Al2NP in R3m, -0.8% biaxial strain in the (10-10) plane by PBEsol+D3 => cell volume per atom 14.8 Å3/atom
Fe₃Pd₃Pt₂ in P4̄m2, No. 115, +4.5% biaxial strain in the (001) plane by MACE-MPA-0 (machine-learned potential) => cell volume per atom 14.9 Å3/atom
Co₂Pt₅Zr in I4/mmm, No. 139, spins ferromagnetic by r2SCAN => cell volume per atom 14.9 Å3/atom
O₄TiZr in P2/c, No. 13, -3% biaxial strain in the (010) plane by PBEsol => cell volume per atom 10.2 Å3/atom
CSi₁₃ in Imm2, No. 44 by MACE-MPA-0 (machine-learned potential) => cell volume per atom 18.9 Å3/atom
SbSeBr in P63mc by HSE06+D3 => cell volume per atom 30.3 Å3/atom
SeTeZr₂ in P1̄, No. 2 by r2SCAN => cell volume per atom 22.4 Å3/atom
Cd₂OSe in P4/nmm, No. 129 by MS1 => cell volume per atom 19.3 Å3/atom